Computed values

Task: estimate the HSE06-D3(BJ)//r²SCAN+rVV10 result for the reaction O-H* + MnCp2 → O-Mn(C5H5)* + CpH (first ligand exchange) on hydroxylated α-cristobalite SiO2(101) with 4.9 single silanols per nm² (1.63 nm² surface cell) (remark: not checked against measurements).
Answer: adsorption energy before reaction (negative if bound) -0.56 eV, energy change on going from the separated reactants to the separated products -0.49 eV, overall reaction energy at the best site found, separated reactants to separated products -0.69 eV, reaction energy from separated reactants to adsorbed products, before desorption -1.12 eV and desorption energy of the gaseous product 0.63 eV

Task: estimate the r²SCAN on r²SCAN+rVV10 geometries result for a C atom (in C9H17N2Zr; bonded to 3 H and N; one of 4 alike) of the adsorbed product of the step O-H* + ZrCp(NMe2)3 → O-Zr(C5H5)(NMe2)2* + HNMe2 on hydroxylated m-HfO2(-111) surface with terminal OH, bridging OH and H2O coverages of 2.3, 2.3 and 2.3 nm⁻² (at a coverage of 0.76/nm²) (remark: the product may have lower forms).
Answer: ground-state Bader charge of C 0.40 e, C Bader charge (core-hole state, incl. hole charge) -0.75 e, number of electrons gained by the adsorbate on core-hole formation from Bader analysis, which overestimates the charge transfer 0.09 and max–min spread in initial-state C 1s chemical shifts among like atoms 0.67 eV